Simulation summary

At the r2SCAN level, Hf2RhTi (P4/mmm) shows an absorptive part of the interband relative permittivity at 0.5 eV of 74, an absorptive part of the interband relative permittivity at 0.75 eV of 59, an absorptive part of the interband relative permittivity at 1 eV of 57, an absorptive part of the interband relative permittivity at 1.25 eV of 46, an absorptive part of the interband relative permittivity at 1.5 eV of 28 and an absorptive part of the interband relative permittivity at 2 eV of 17.
According to r²SCAN+rVV10, Sr4LaSe5 (I4/mmm) has an absorptive part of the interband relative permittivity at 0.5 eV of 0.16, an absorptive part of the interband relative permittivity at 0.75 eV of 11, an absorptive part of the interband relative permittivity at 1 eV of 2.2, an absorptive part of the interband relative permittivity at 1.25 eV of 0.91, an absorptive part of the interband relative permittivity at 1.5 eV of 1.8 and an absorptive part of the interband relative permittivity at 2 eV of 0.46.
According to r2SCAN, Ag6Au5 (C2/m) has an absorptive part of the interband relative permittivity at 3 eV of 6.2 and an absorptive part of the interband relative permittivity at 5 eV of 4.0.
According to r2SCAN, AuPt2Rh (P4/mmm) has an absorptive part of the interband relative permittivity at 3 eV of 12 and an absorptive part of the interband relative permittivity at 5 eV of 4.7.
According to r2SCAN, YScCTe (P63mc) has an absorptive part of the interband relative permittivity at 3 eV of 7.4 and an absorptive part of the interband relative permittivity at 5 eV of 8.8.
According to r2SCAN, NbPd12Sn3 (P4/mmm) has an absorptive part of the interband relative permittivity at 0.5 eV of 52, an absorptive part of the interband relative permittivity at 0.75 eV of 36, an absorptive part of the interband relative permittivity at 1 eV of 49, an absorptive part of the interband relative permittivity at 1.25 eV of 55, an absorptive part of the interband relative permittivity at 1.5 eV of 47 and an absorptive part of the interband relative permittivity at 2 eV of 36.
At the r2SCAN level, LaNi2 (P6/mmm) shows an absorptive part of the interband relative permittivity at 3 eV of 15 and an absorptive part of the interband relative permittivity at 5 eV of 5.0.
According to r2SCAN, Pd8TaZn2 (C2/m) has an absorptive part of the interband relative permittivity at 0.5 eV of 82, an absorptive part of the interband relative permittivity at 0.75 eV of 48, an absorptive part of the interband relative permittivity at 1 eV of 43, an absorptive part of the interband relative permittivity at 1.25 eV of 37, an absorptive part of the interband relative permittivity at 1.5 eV of 31 and an absorptive part of the interband relative permittivity at 2 eV of 29.